Q: What does DFT-r2SCAN give for TiSi<sub>3</sub>O<sub>8</sub> (space group #12)?
A: The calculated largest energy gap near the Fermi level is 2.160 eV and the calculated E<sub>gap</sub> (HOMO-LUMO) is 2.160 eV.

Task: estimate the PW91 result for hexagonal WN (11-20) (space group #187) (10.0 Å thick film) (remark: doubtful: it includes the strain energy of another functional's geometry).
Answer: surface formation energy 1.7 J/m²